PdPt14Sn (Amm2) was studied in r2SCAN, where its Fermi-level DOS projected onto Pd 4d orbitals (per eV per Pd atom) equals 1.21, its Fermi-level DOS projected onto Pt 5d orbitals (per eV per Pt atom) equals 1.55, its Fermi-level DOS projected onto Sn 5s orbitals (per eV per Sn atom) equals 0.099 and its Fermi-level DOS projected onto Sn 5p orbitals (per eV per Sn atom) equals 0.15.
Within r2SCAN, Au1 C1 Cr1 Y2 (P4/mmm) is found to have a Fermi-level DOS projected onto Y 4d orbitals (per eV per Y atom) of 0.39, a Fermi-level DOS projected onto Cr 3d orbitals (per eV per Cr atom) of 0.31, a Fermi-level DOS projected onto Au 5d orbitals (per eV per Au atom) of 0.065 and a Fermi-level DOS projected onto C 2p orbitals (per eV per C atom) of 0.091.
Within r2SCAN, Ge6 Mg1 Rh4 (I-42m) is found to have a Fermi-level DOS projected onto Rh 4d orbitals (per eV per Rh atom) of 0.14, a Fermi-level DOS projected onto Ge 4s orbitals (per eV per Ge atom) of 0.021 and a Fermi-level DOS projected onto Ge 4p orbitals (per eV per Ge atom) of 0.12.
Mo3 Ta1 (Immm) was studied in r2SCAN, where its Fermi-level DOS projected onto Ta 5d orbitals (per eV per Ta atom) equals 0.31 and its Fermi-level DOS projected onto Mo 4d orbitals (per eV per Mo atom) equals 0.36.
Within r2SCAN, C3 Nb2 Ti2 (C2/m) is found to have a Fermi-level DOS projected onto Ti 3d orbitals (per eV per Ti atom) of 0.37, a Fermi-level DOS projected onto Nb 4d orbitals (per eV per Nb atom) of 0.60 and a Fermi-level DOS projected onto C 2p orbitals (per eV per C atom) of 0.070.
Within r2SCAN, As1 Ba1 Fe2 N2 (P2_1/m) is found to have a Fermi-level DOS projected onto Ba 5d orbitals (per eV per Ba atom) of 0.14, a Fermi-level DOS projected onto Fe 3d orbitals (per eV per Fe atom) of 0.52, a Fermi-level DOS projected onto As 4s orbitals (per eV per As atom) of 0.007, a Fermi-level DOS projected onto As 4p orbitals (per eV per As atom) of 0.28 and a Fermi-level DOS projected onto N 2p orbitals (per eV per N atom) of 0.28.
Within r2SCAN, Ba1 Ge1 Pd2 (Cmcm) is found to have a Fermi-level DOS projected onto Ba 5d orbitals (per eV per Ba atom) of 0.45, a Fermi-level DOS projected onto Pd 4d orbitals (per eV per Pd atom) of 0.21, a Fermi-level DOS projected onto Ge 4s orbitals (per eV per Ge atom) of 0.057 and a Fermi-level DOS projected onto Ge 4p orbitals (per eV per Ge atom) of 0.47.
Mg16AgAl12 (R3m) was studied in r2SCAN, where its Fermi-level DOS projected onto Ag 4d orbitals (per eV per Ag atom) equals 0.050 and its Fermi-level DOS projected onto Al 3p orbitals (per eV per Al atom) equals 0.29.
Within r2SCAN, ScGa2 (P6/mmm) is found to have a Fermi-level DOS projected onto Sc 3d orbitals (per eV per Sc atom) of 0.67, a Fermi-level DOS projected onto Ga 4s orbitals (per eV per Ga atom) of 0.031 and a Fermi-level DOS projected onto Ga 4p orbitals (per eV per Ga atom) of 0.17.
Within r2SCAN, Fe1 Si1 Zr1 (P4/nmm) is found to have a Fermi-level DOS projected onto Zr 4d orbitals (per eV per Zr atom) of 0.65, a Fermi-level DOS projected onto Fe 3d orbitals (per eV per Fe atom) of 0.51 and a Fermi-level DOS projected onto Si 3p orbitals (per eV per Si atom) of 0.13.
Hf5 N5 Zr1 (C2/m) was studied in r2SCAN, where its Fermi-level DOS projected onto Hf 5d orbitals (per eV per Hf atom) equals 0.45, its Fermi-level DOS projected onto Zr 4d orbitals (per eV per Zr atom) equals 0.44 and its Fermi-level DOS projected onto N 2p orbitals (per eV per N atom) equals 0.091.
Within r2SCAN, Au2 Mn1 Zn1 (P4/mmm) is found to have a Fermi-level DOS projected onto Mn 3d orbitals (per eV per Mn atom) of 0.30, a Fermi-level DOS projected onto Au 5d orbitals (per eV per Au atom) of 0.063 and a Fermi-level DOS projected onto Zn 3d orbitals (per eV per Zn atom) of 0.005.
Within r2SCAN+rVV10, Cu1 La6 Sb2 (P-62m) is found to have a Fermi-level DOS projected onto La 5d orbitals (per eV per La atom) of 0.86, a Fermi-level DOS projected onto La 4f orbitals (per eV per La atom) of 0.091, a Fermi-level DOS projected onto Cu 3d orbitals (per eV per Cu atom) of 0.11, a Fermi-level DOS projected onto Sb 5s orbitals (per eV per Sb atom) of 0.020 and a Fermi-level DOS projected onto Sb 5p orbitals (per eV per Sb atom) of 0.14.
TiV4Mo5 (P4/mmm) was studied in r2SCAN, where its Fermi-level DOS projected onto Ti 3d orbitals (per eV per Ti atom) equals 1.06, its Fermi-level DOS projected onto V 3d orbitals (per eV per V atom) equals 0.75 and its Fermi-level DOS projected onto Mo 4d orbitals (per eV per Mo atom) equals 0.69.
Within r2SCAN, BaZn2Ge2 (P4/nmm) is found to have a Fermi-level DOS projected onto Ba 5d orbitals (per eV per Ba atom) of 0.22, a Fermi-level DOS projected onto Zn 3d orbitals (per eV per Zn atom) of 0.015, a Fermi-level DOS projected onto Ge 4s orbitals (per eV per Ge atom) of 0.035 and a Fermi-level DOS projected onto Ge 4p orbitals (per eV per Ge atom) of 0.47.
Within r2SCAN, In1 Rh3 Y2 (P-3m1) is found to have a Fermi-level DOS projected onto Y 4d orbitals (per eV per Y atom) of 0.29, a Fermi-level DOS projected onto Rh 4d orbitals (per eV per Rh atom) of 0.27, a Fermi-level DOS projected onto In 5s orbitals (per eV per In atom) of 0.017 and a Fermi-level DOS projected onto In 5p orbitals (per eV per In atom) of 0.30.